Calculated properties

phonons at Γ and the response to a field (r2SCAN) run on CaGa4O7 in C2/c finished: relative permittivity εr (static, AMSET input) = 10.0, effective polar-optical-phonon (POP) energy = 51 meV
Boltzmann equation in r2SCAN+rVV10 run on Mn3NaCl8 in C2/m (remark: without scattering by electrons or spins) finished: highest-to-lowest directional ratio of lattice thermal conductivity κl at 300 K obtained by solving the BTE with r2SCAN force constants = 3.54, smallest principal value of the lattice thermal conductivity tensor at 300 K from the Boltzmann transport equation with r²SCAN = 0.63 W/m·K, Tr(κL)/3 at 300 K from DFT (r2SCAN) and the Boltzmann transport equation = 1.45 W/m·K
Boltzmann equation in r2SCAN run on AlCu2BS4 in I-4 finished: coherence fraction κC/(κP + κC) at 300 K from r2SCAN BTE calculations = 2.00 %, highest-to-lowest directional ratio of lattice thermal conductivity κl at 300 K obtained by solving the BTE with r2SCAN force constants = 1.19, smallest principal value of the lattice thermal conductivity tensor at 300 K from the Boltzmann transport equation with r²SCAN = 6.73 W/m·K, mean relative phonon linewidth at 300 K (BTE, r2SCAN) = 2.00 %, isotropic average of the lattice thermal conductivity at 300 K at the r2SCAN level = 7.17 W/m·K
Meep, on r2SCAN+rVV10 run on BiTl2Au in Cmcm finished: wire-grid polarizer extinction ratio at 248 nm = 18.7 dB, WGP transmission T (λ = 248 nm) = 47 %
DFT (r2SCAN) run on CoCu3Al4 in P4/mmm finished: highest magnetic moment on any atom = 0.88 μ_B, magnetization = 0.00 T, absolute value of the spin polarization at EF = 0.00 %, FM stabilisation energy against the most favourable competing order = -6 meV per magnetic atom
HSE06, on the structure from r2SCANh run on Lu2Pt2O7 in Fd-3m finished: electronic contribution to the relative permittivity at the HSE06 level = 5.66
DFT (r2SCAN) run on Hf5Si3 in P63/mcm finished: ΔHf = -0.79 eV per atom [experimental value: formation enthalpy = -559 kJ/mol (298 K)]
DFT (r2SCAN) run on SnZnCu2Te3Se in Cm (remark: without scattering by electrons) finished: phononic thermal conductivity κph parallel to the crystallographic a axis at 300 K from the BTE at the r2SCAN level = 7.88 W/m·K, κph(300 K) parallel to b from the Peierls–Boltzmann equation at the r²SCAN level = 7.78 W/m·K, c-axis κ_lat at 300 K from first-principles Boltzmann transport (r²SCAN) = 7.26 W/m·K, direction-averaged phonon thermal conductivity of the isotopically pure crystal at 300 K from the Boltzmann transport equation with r2SCAN = 7.61 W/m·K, highest principal lattice thermal conductivity (LTC) at 300 K from an r2SCAN phonon BTE calculation = 7.90 W/m·K